Computed values

According to PBE+U, cubic cesium potassium chromium fluoride CsK2CrF6 (space group Fm-3m) has a highest spin magnetic moment among all atomic sites of 2.920 μ_B. At the PBE+U level, Mn7Rh2AgO12 (space group C2) shows a highest spin magnetic moment among all atomic sites of 4.600 μ_B. At the PBE level, orthorhombic hafnium nickel phosphide HfNiP (space group Pnma) shows a highest spin magnetic moment among all atomic sites of 0.000 μ_B. At the r2SCAN level, RuCoNi (space group I4mm) (on the lattice of FeCoNi) (remark: doubtful) shows a highest spin magnetic moment among all atomic sites of 1.646 μ_B.